First-principles data

Q: What does r²SCAN give for an O vacancy near the interface of GeO2 on Ge(001) (5.1 Å into the amorphous GeO2 from interface 2, total charge 0, reaction: Ge-Ge + H2O → Ge-OH + H-Ge) (remark: one path at one site in one model; may include a change elsewhere in the stack; the top is that of the reactants' approach, before the bond breaks; not checked against measurements)?
A: The energy of the transition state relative to the neutral site alone and H2O in the gas is 0.05 eV.